First-principles data

Formula & System & Theory & Remark & Result \\
\hline
HfO$_2$(001) (monoclinic, clean surface) & O atom (bonded to C, and to 2 Hf of the surface) of intact adsorbed CoCp(CO)2, surface concentration Γ = 0.95 nm⁻² & HSE06 ΔSCF on r2SCAN+rVV10 geometries & not checked against measurements; the surface is metastable, as it has a lower form; a bond of the surface opens; less sure, as electrons probably drifted into a level that the hole pulls down & core-level O 1s binding-energy shift (relative to O bonded to C in gaseous CoCp(CO)2) -1.48 eV \\
hydroxylated (0001) slab of hexagonal La$_2$O$_3$ (OH coverage: 10.0 nm⁻²) & surface O atom (bonded to 2 H and 2 La; donating 2 H bonds to O; 0.2 Å above the adsorbate-free surface's top heavy atom) beside reacted SiH2I2 (split into H2ISi (on O) and I (on La)), surface concentration Γ = 0.83 nm⁻² & PBEsol ΔSCF on r2SCAN+rVV10 geometries & its lab check passed, but had no case like this; one of several forms of this termination; the surface is metastable, as it has a lower form; the substrate's O line converged slowly; other products may be lower; a little less sure, as it converged slowly & O 1s CLS relative to the substrate component 3.70 eV \\
sapphire (aluminum(III) oxide) & nearest-neighbor $\mathrm{Ga_{Al}}$–$\mathrm{Zr_{Al}}$ pair, charge +1, atom: O with 2 Al at 1.87 to 1.88 Å, 1 Ga at 2.10 Å and 1 Zr at 2.14 Å, 2.1 Å from the defect & r2SCAN ΔSCF & such values missed their lab check & E$_B$(O 1s) − E$_B$(O 1s, perfect crystal) 0.26 eV; initial-state O 1s binding-energy shift with respect to the pristine crystal 0.68 eV; ΔE$_B$(O 1s) due to final-state effects (vs. the pristine host) -0.42 eV \\
clean W(110) & O atom (in C5H7CuO2; bonded to C and Cu) of the adsorbed product of the step Cu(acac)2 → Cu(acac)* + acac*, surface concentration Γ = 0.88 nm⁻² & RPBE ΔSCF on r2SCAN+rVV10 geometries & not checked against measurements; the product may have lower forms & shift in O 1s core ionisation energy (binding energy plus adsorbate-free surface work function) relative to oxygen attached to 2 H in H$_2$O gas -3.99 eV \\
amorphous oxide with a metal composition of In:Ga:Zn = 2:3:1 & O atom (neighbours Ga at 1.94 Å (which has 4 O), Ga at 2.00 Å (4 O), In at 2.16 Å (6 O), In at 2.52 Å (6 O); 1.98 Å from the defect) at an O vacancy (charge 0; the missing O was bonded to 1 In and 2 Ga; nearest metals In at 1.6 Å, Ga at 1.8 Å, Ga at 2.1 Å, In at 2.9 Å and In at 3.6 Å) & HSE06 ΔSCF on r2SCAN geometries & not checked against measurements; a learned potential made the glass & oxygen 1s core-level binding energy minus its mean value in the film without defects 0.13 eV \\
all-amorphous HfO$_2$-on-In$_3$GaZn$_2$O$_8$ stack & O atom (bonded to 2 Hf at 2.03 to 2.04 Å and 1 Zn at 2.07 Å; 2.4 Å from the defect's centre; 1.5 Å into the amorphous HfO2 from the interface) at an O vacancy with added NH (charge 0; 0.1 Å into the amorphous In3GaZn2O8 from the interface) in a stack & PBEsol ΔSCF on HSE06 geometries & atoms' shifts narrowly missed their lab check; one small model of the interface; a lower structure may be missing & XPS binding-energy shift of O 1s from the same atom's defect-free value -0.04 eV; O 1s chemical shift due to initial-state effects, relative to the same atom in the defect-free system -0.02 eV; final-state term of ΔE$_B$(O 1s) relative to the same atom in the defect-free model -0.02 eV \\
monoclinic gallium sesquioxide & nearest-neighbor $\mathrm{In_{Ga}}$–$\mathrm{Si_{Ga}}$ pair, charge +1, on the Ga site with 6 O at 1.94 to 2.07 Å and the Ga site with 4 O at 1.84 to 1.87 Å, atom: O with 1 Si at 1.64 Å, 1 Ga at 1.88 Å and 1 In at 2.16 Å, 1.6 Å from the defect & r2SCAN ΔSCF & such values missed their lab check & O 1s XPS chemical shift vs. the equivalent site in the defect-free crystal 1.16 eV; O 1s XPS chemical shift vs. the mean of all oxygen sites in the defect-free crystal 1.28 eV; initial-state contribution to the O 1s core-level shift relative to the same site in the perfect crystal 0.86 eV; core-hole screening component of the oxygen 1s XPS chemical shift vs. the same crystallographic site in the defect-free crystal 0.30 eV \\
all-amorphous HfO$_2$-on-InGaZnO$_4$ stack & O atom (bonded to 1 O at 1.46 Å and 2 Hf at 2.25 to 2.29 Å; bonded to the added O; 1.9 Å into the amorphous HfO2 from the interface) at interstitial O (charge 0; 0.5 Å into the amorphous HfO2 from the interface) in a stack & HSE06 ΔSCF & atoms' shifts narrowly missed their lab check; one small model of the interface & ΔE$_B$(O 1s) referenced to the average line position inside the a-HfO$_2$ layer without the defect 2.62 eV \\
Ge (germanium) & nearest-neighbor $\mathrm{Ga_{Ge}}$–$\mathrm{O_{i}}$ pair, at the measured lattice, charge -1, atom: O with 2 Ge at 1.79 to 1.81 Å, part of the defect & PBEsol ΔSCF on r2SCAN geometries & such values missed their lab check; one k-point can split like atoms by about 0.3 eV & O 1s core-level shift with respect to the oxygen interstitial in the 0 charge state -0.28 eV \\
amorphous Ga-Zn oxide (Ga:Zn = 1:2) & O atom (neighbours Zn at 1.87 Å (which has 4 O), Zn at 1.88 Å (4 O), Zn at 1.93 Å (4 O); 2.84 Å from the defect) at an O vacancy with one H 3.9 Å away (charge -1; as H on metal; the missing O was bonded to 4 Zn; the metals nearest to the vacant site are Zn at 1.6 Å, Zn at 1.8 Å, Zn at 1.9 Å, Zn at 2.1 Å and Zn at 2.9 Å) & r2SCAN ΔSCF & not checked against measurements; a learned potential made the glass; it may ionize in a larger cell; metals trap two of the electrons, and in HSE06 such forms are almost never as stable as charge +1; without the cell's charged background, about 0.2 eV higher per unit of positive charge & oxygen 1s core-level binding energy minus its mean value in the film without defects -0.80 eV \\
gaseous dichlorodioxotungsten (WO2Cl2) & O atom (bonded to W; one of 2 alike), gas phase, single molecule & all-electron r2SCAN ΔSCF on r2SCAN+rVV10 geometries & its lab check passed, but lacked some of these elements & ΔE$_B$(O 1s) relative to O bound to 2 H in H$_2$O(g) -1.74 eV \\
AlN(10$\bar{1}$0) with one NH$_2$ on each surface Al atom and one H on each surface N atom & O atom (in C3H10AlN2O; bonded to C and Al; accepting 2 H bonds from N) of the adsorbed product of the step N-AlMe(OiPr)* + N2H4 → N-Al(OiPr)(NHNH2)* + CH4 (earlier: AlMe2(OiPr) monomer binds at N-H and loses Me as CH4), surface concentration Γ = 1.08 nm⁻² & PBEsol ΔSCF on r2SCAN+rVV10 geometries & not checked against measurements; the product may have lower forms & ΔBE(O 1s) vs. O bonded to C and Al in AlMe2(OiPr)(g) -1.66 eV \\
Si(001)–HfO$_2$ interface & O atom (bonded to 4 Hf at 2.04 to 2.41 Å; 2.6 Å from the defect's centre; 3.4 Å into the amorphous HfO2 from the interface) at an O vacancy (charge 0; 2.7 Å into the amorphous HfO2 from the interface) in a stack & HSE06 ΔSCF & atoms' shifts narrowly missed their lab check; one small model of the interface & XPS binding-energy shift of O 1s from the same atom's defect-free value -0.01 eV \\
a-GaZnO (Ga:Zn = 1:1) & O atom (neighbours Ga at 1.83 Å (which has 4 O), Ga at 1.84 Å (4 O), Zn at 2.08 Å (4 O); 2.72 Å from the defect) at interstitial H (charge -1; as H on metal; nearest metals Zn at 1.7 Å, Zn at 1.8 Å, Ga at 3.0 Å, Ga at 3.1 Å and Ga at 3.1 Å) & r2SCAN ΔSCF & not checked against measurements; a learned potential made the glass; usually not the lowest form at this charge; without the cell's charged background, about 0.2 eV higher per unit of positive charge & oxygen 1s core-level binding energy minus its mean value in the film without defects -0.59 eV \\
amorphous In-Ga-Zn oxide (In:Ga:Zn = 2:1:1) & O atom (neighbours Ga at 1.85 Å (which has 3 O), Zn at 1.93 Å (5 O), In at 2.07 Å (5 O); 2.33 Å from the defect) at an O vacancy (charge 0; the missing O was bonded to 1 In and 2 Ga; nearest metals Ga at 1.1 Å, Ga at 1.7 Å, In at 2.6 Å, In at 3.0 Å and Zn at 3.3 Å) & LAK ΔSCF on r2SCAN geometries & not checked against measurements; a learned potential made the glass & oxygen 1s core-level binding energy minus its mean value in the film without defects -0.21 eV \\
m-zirconium(IV) oxide & nearest-neighbor $\mathrm{Ga_{Zr}}$–$\mathrm{Y_{Zr}}$ pair, charge -2, atom: O with 1 Ga at 1.91 Å, 1 Zr at 2.08 Å and 1 Y at 2.22 Å, 1.9 Å from the defect & r2SCAN ΔSCF & such values missed their lab check & O 1s XPS chemical shift vs. the equivalent site in the defect-free crystal -0.74 eV; O 1s XPS chemical shift vs. the mean of all oxygen sites in the defect-free crystal -0.97 eV; initial-state contribution to the O 1s core-level shift relative to the same site in the perfect crystal -0.80 eV; core-hole screening component of the oxygen 1s XPS chemical shift vs. the same crystallographic site in the defect-free crystal 0.06 eV \\